Computed values

[MS1] NaLi2CrF6 (R-3) (remark: doubtful: it includes the strain energy of another functional's geometry): heat of formation = -2.92 eV/atom
[HSE] cubic double perovskite Ba2ZnWO6: E_onset (α = 10 μm⁻¹) = 4.777 eV, 589 nm reflectivity = 13.79 %, refractive index at 589 nm = 2.182, imaginary refractive index (589 nm) = 0.000, refractive index at 193 nm = 2.022, imaginary refractive index (193 nm) = 1.758